Calculated properties

compound  space group  system  method  remark  result
PdErAs  Pnma  Al as a dilute alloying solute  DFT-r2SCAN  it replaces Er  heat of solution at saturation 2.41 eV; change of volume -3.8 Å³ per solute atom
Fe2P-type Ni2P  -  Si as a dilute alloying solute  DFT-r2SCAN  it replaces P  heat of solution at saturation -0.02 eV; change of volume 0.7 Å³ per solute atom
Ir3Ca5O12  P-62m  Co as a dilute alloying solute  DFT-r2SCAN  it replaces Ir  heat of solution at saturation 0.44 eV; change of volume -5.1 Å³ per solute atom; solute moment 0.7 μB
Rh3LaSi2  Imma  Ba as a dilute alloying solute  DFT-r2SCAN  it replaces La  heat of solution at saturation 0.07 eV; change of volume 3.6 Å³ per solute atom
AlNb4C3 MAX phase  -  Ta as a dilute alloying solute  DFT-r2SCAN  it replaces Nb  heat of solution at saturation -0.02 eV; change of volume -0.3 Å³ per solute atom
Rh3Ni3S8  R-3m  Ir as a dilute alloying solute  DFT-r2SCAN  it replaces Rh  heat of solution at saturation 0.02 eV; change of volume 0.8 Å³ per solute atom
CuTiGe  Pnma  Fe as a dilute alloying solute  DFT-r2SCAN  it replaces Cu  heat of solution at saturation 0.12 eV; change of volume 0.0 Å³ per solute atom; solute moment 2.3 μB
NiTaB2  Pnma  Ir as a dilute alloying solute  DFT-r2SCAN  it replaces Ni  heat of solution at saturation 0.90 eV; change of volume 6.1 Å³ per solute atom
211 MAX phase AlV2C  -  Ta as a dilute alloying solute  DFT-r2SCAN  it replaces V  heat of solution at saturation 0.26 eV; change of volume 4.4 Å³ per solute atom
AgTi2  I4/mmm  Si as a dilute alloying solute  DFT-r2SCAN  it replaces Ag  heat of solution at saturation 1.37 eV; change of volume -4.1 Å³ per solute atom
AlTi2N MAX phase  -  Zn as a dilute alloying solute  DFT-r2SCAN  it replaces Al  heat of solution at saturation 0.13 eV; change of volume -0.1 Å³ per solute atom
orthorhombic Mo2C  -  Co as a dilute alloying solute  DFT-r2SCAN  it replaces Mo  heat of solution at saturation 1.19 eV; change of volume -3.4 Å³ per solute atom; solute moment 1.5 μB
Nb3Si  I-4  dilute B solute on Si's site  DFT-r2SCAN  -  heat of solution at saturation 0.82 eV; change of volume -7.3 Å³ per solute atom
Mo3Co2N  P4132  dilute Si solute  DFT-r2SCAN  it replaces Co  heat of solution at saturation 0.32 eV; change of volume -0.6 Å³ per solute atom
Pt3NiSi4  P2_1/m  dilute B(Si) defect  DFT-r2SCAN  -  heat of solution at saturation 0.84 eV; change of volume -5.6 Å³ per solute atom
AgHf2  I4/mmm  V as a dilute alloying solute  DFT-r2SCAN  it replaces Ag  heat of solution at saturation 0.49 eV; change of volume -0.6 Å³ per solute atom; solute moment 2.6 μB
B27 TiSi  -  Ca as a dilute alloying solute  DFT-r2SCAN  it replaces Ti  heat of solution at saturation 2.11 eV; change of volume 12.5 Å³ per solute atom
D8m W5Si3  -  Rh as a dilute alloying solute  DFT-r2SCAN  it replaces W  heat of solution at saturation 0.92 eV; change of volume -0.8 Å³ per solute atom
FePd2  I4/mmm  dilute Sr solute  DFT-r2SCAN  it replaces Pd  heat of solution at saturation 2.74 eV; change of volume 15.8 Å³ per solute atom
rock-salt TiN  Fm-3m  Sb as a dilute alloying solute  DFT-r2SCAN  it replaces Ti  heat of solution at saturation 5.47 eV; change of volume 8.0 Å³ per solute atom
La10Si8O3  P6/mmm  Cu as a dilute alloying solute  DFT-r2SCAN  it replaces Si  heat of solution at saturation 0.39 eV; change of volume -0.4 Å³ per solute atom
ZrEuSe3  Pnma  Te as a dilute alloying solute  DFT-r2SCAN  it replaces Se  heat of solution at saturation 0.22 eV; change of volume 7.2 Å³ per solute atom
1T'-MoTe2  -  Pt as a dilute alloying solute  r²SCAN+rVV10  it replaces Mo  heat of solution at saturation 0.97 eV; change of volume 5.1 Å³ per solute atom
PbAgTb  P6_3mc  S as a dilute alloying solute  DFT-r2SCAN  it replaces Pb  heat of solution at saturation 2.79 eV; change of volume -10.5 Å³ per solute atom
Cu4Hf3Si2  P-62m  Nb as a dilute alloying solute  DFT-r2SCAN  it replaces Hf  heat of solution at saturation 0.46 eV; change of volume -3.2 Å³ per solute atom
B2 CoFe  Pm-3m  Cu as a dilute alloying solute  DFT-r2SCAN  it replaces Fe  heat of solution at saturation 0.40 eV; change of volume -1.5 Å³ per solute atom
GaRu5Sc2Si2  P4/mbm  Ir as a dilute alloying solute  DFT-r2SCAN  it replaces Ru  heat of solution at saturation -0.11 eV; change of volume 0.2 Å³ per solute atom
TbRhZn  Pnma  dilute Ca solute  DFT-r2SCAN  it replaces Tb  heat of solution at saturation 0.08 eV; change of volume 0.9 Å³ per solute atom
In2AuCa  Cmcm  Zr as a dilute alloying solute  DFT-r2SCAN  it replaces Ca  heat of solution at saturation 0.98 eV; change of volume -11.8 Å³ per solute atom
Pd5Mn3  Cmmm  Al as a dilute alloying solute  DFT-r2SCAN  it replaces Mn  heat of solution at saturation 0.07 eV; change of volume -1.7 Å³ per solute atom
Ru3Ta  P-6m2  Cu as a dilute alloying solute  DFT-r2SCAN  it replaces Ta  heat of solution at saturation -1.34 eV; change of volume -6.6 Å³ per solute atom
Ga2Mo2C  P6_3/mmc  Al as a dilute alloying solute  DFT-r2SCAN  it replaces Ga  heat of solution at saturation 0.29 eV; change of volume -2.7 Å³ per solute atom